{"compound": "Ba2Ru3O8", "space_group": "C2/m", "system": "-3.6% biaxial strain in the (001) plane, other dimensions held", "method": "r2SCAN", "average DOS within approximately ±0.4 eV of the Fermi level [states/eV per atom]": 0.604, "E_strain [meV/atom]": 31.47, "average of the two in-plane principal stresses (tension taken as positive) [GPa]": -9.534}
{"compound": "Pb2ScTaO6", "space_group": "Pmm2", "method": "PBEsol", "ΔH_f [eV atom⁻¹]": -2.43}
{"compound": "BaMnO₆Os", "space_group": "P312", "method": "SevenNet-0 (machine-learned potential)", "modulus of rigidity (Hill average) [GPa]": 27.17, "E_VRH [GPa]": 73.30, "stiffness matrix element C11 [GPa]": 139.8, "stiffness matrix element C12 [GPa]": 83.86, "stiffness matrix element C13 [GPa]": 50.66, "stiffness matrix element C33 [GPa]": 101.8}
{"compound": "Bi2SO6", "space_group": "Cmce", "method": "MACE-MPA-0 (machine-learned potential)", "ΔH_f [eV atom⁻¹]": -1.06}
{"compound": "LaNiRhSn₂", "space_group": "P4/nmm", "system": "-3% biaxial strain in the (001) plane", "method": "MS1", "remark": "doubtful", "average DOS within approximately ±0.2 eV of the Fermi level [states/eV per atom]": 0.460}
{"compound": "Si₃U", "space_group": "Pm3̄m", "method": "PBEsol", "average DOS within approximately ±0.2 eV of the Fermi level [states/eV per atom]": 0.757, "mean Fermi velocity ⟨v_F⟩ [10⁵ m/s]": 4.470, "modulus of rigidity (Hill average) [GPa]": 111.4, "E_VRH [GPa]": 266.7, "stiffness matrix element C11 [GPa]": 269.0, "stiffness matrix element C12 [GPa]": 85.59}
{"compound": "Ag₂FeNi", "space_group": "P4mm", "method": "optPBE-vdW", "orbital magnetic moment of the most magnetic element [Bohr magnetons]": 0.079}
{"compound": "Al₂BiIn₈P₈Sb", "space_group": "Pm", "method": "HSE12", "calculated E_g^dir [eV]": 0.809}
{"compound": "Co₂PdPt", "space_group": "P4/mmm", "system": "+1% uniaxial strain along [001]", "method": "HSE06", "average DOS within approximately ±0.2 eV of the Fermi level [states/eV per atom]": 0.457, "spin polarization around the Fermi energy [%]": -53.75, "highest spin moment of any atom [Bohr magnetons]": 2.371}
{"compound": "Co₇Rh", "space_group": "P6̄m2", "method": "HSE06", "magnetic moment per atom [μ_B/atom]": 1.80}
{"compound": "rutile F₂Ni", "method": "r2SCAN", "remark": "not the ground state", "CBM effective mass [m_0]": 2.23}
{"compound": "A15 IrTi₃", "system": "+2% uniaxial strain along [001]", "method": "PBEsol", "average DOS within approximately ±0.2 eV of the Fermi level [states/eV per atom]": 1.323, "E_strain [meV/atom]": 1.016, "uniaxial stress σ (positive in tension) [GPa]": 1.379}
{"compound": "AgAuNiSn₂", "space_group": "P3m1", "method": "optB88-vdW", "average DOS within approximately ±0.2 eV of the Fermi level [states/eV per atom]": 0.361}
{"compound": "CoSc₂Ta", "space_group": "Imm2", "method": "r²SCAN-L", "average DOS within approximately ±0.2 eV of the Fermi level [states/eV per atom]": 0.826, "mean Fermi velocity ⟨v_F⟩ [10⁵ m/s]": 2.719}
{"compound": "Sb4SeSTe4", "space_group": "Pm", "method": "HSE06+D3", "unit-cell parameter a [Å]": 7.204, "lattice parameter b [Å]": 4.153, "c [Å]": 10.39, "ρ [g/cc]": 6.048, "mean nearest-neighbour (NN) spacing [Å]": 2.804, "conventional-cell β [degrees]": 101.7}
{"compound": "Pt₂S₄TaTe₂", "space_group": "C2/m", "method": "r2SCAN", "remark": "doubtful: a missing or small moment may come from starting with too little spin, or none", "calculated bandgap energy [eV]": 0.00}
{"compound": "TiCu2Ga5", "space_group": "I4/mmm", "system": "+1% biaxial strain in the (001) plane, other dimensions held", "method": "r2SCAN", "mean nearest-neighbour (NN) spacing [Å]": 2.635, "shortest Cu–X distance (X in the first shell) [Å]": 2.600, "longest Cu–X distance (X = first-shell neighbor) [Å]": 2.740}
{"compound": "C₃Si₂", "space_group": "C2/m", "system": "-1% uniaxial strain along [100]", "method": "PET-MAD-S 1.6+D3(BJ) (machine-learned potential)", "E_strain [meV/atom]": 1.301, "uniaxial stress σ (positive in tension) [GPa]": -4.365}
{"compound": "LaMnNSi", "space_group": "P4/nmm", "system": "-2.4% uniaxial strain along [001]", "method": "PBEsol", "average DOS within approximately ±0.2 eV of the Fermi level [states/eV per atom]": 0.406, "spin polarization around the Fermi energy [%]": 17.50, "highest spin moment of any atom [Bohr magnetons]": 1.440, "E_MCA (positive: easy axis, negative: easy plane) [meV/atom]": 0.023, "magnetocrystalline anisotropy constant K (K > 0 for an easy axis) [MJ/m³]": 0.248, "orbital magnetic moment of the most magnetic element [Bohr magnetons]": 0.026}
{"compound": "Mo₃Si₂", "space_group": "P4/mbm", "method": "PBEsol", "stiffness matrix element C33 [GPa]": 318.7, "stiffness matrix element C44 [GPa]": 159.4, "Voigt-Reuss-Hill Poisson ratio ν_VRH": 0.325, "longitudinal sound velocity v_l (polycrystalline) [km s⁻¹]": 6.771, "speed of sound (shear waves, polycrystal) [km s⁻¹]": 3.450, "elastic Debye temperature θ_D [K]": 476.8}
{"compound": "B₂CdO₄", "space_group": "I4/m", "system": "-3.6% uniaxial strain along [001], other dimensions held", "method": "HSE06", "calculated E_g^dir [eV]": 5.116, "harmonic average of the effective mass of holes over crystal directions [m_0]": 1.494, "E_strain [meV/atom]": 17.89, "uniaxial stress σ (positive in tension) [GPa]": -14.62}
{"compound": "Ti2Co3Cu2", "space_group": "R3m", "method": "EAM (force field)", "remark": "without LO-TO splitting", "top zone-centre optical mode [1/cm]": 308}
{"compound": "Ca₂CuNi₂", "space_group": "Immm", "method": "SevenNet-l3i5 (machine-learned potential)", "V/N [Å³/atom]": 18.5}
{"compound": "Fe2Co", "space_group": "P-3m1", "system": "+1.2% biaxial strain in the (0001) plane", "method": "WC", "magnetic moment per atom [μ_B/atom]": 2.27}